First-principles data

Q: What does transition-state theory on ωB97M-V//r2SCAN+rVV10 give for the reaction [CHO2]* + Ru(EtCp)2 → EtCp* + [CHO2]Ru(EtCp) (Ru(EtCp)2 = bis(ethylcyclopentadienyl)ruthenium) at a full inhibitor layer of HCOOH (bound by HCOOH + OH* → CHO2* + H2O; 4.1 per nm²) on amorphous SiO<sub>2</sub> film surface with an areal OH density of 4.1/nm² (1.45 nm² supercell, gas pressure 10 Pa) (remark: not checked against measurements; from a constrained structure, not a true saddle; one patch of a glass that a learned potential made; the slab has a lower form; with estimated vibrations)?
A: The Arrhenius activation energy of the reaction from the adsorbed state at 250 °C is 3.74 eV, the log10 of the first-order rate constant for reaction of the adsorbed species, in s⁻¹, at 250 °C is -24.9, the log10 of the back-reaction rate constant in s⁻¹ at 250 °C is 1.6 and the log10 of the reactive sticking probability at 250 °C is -35.2.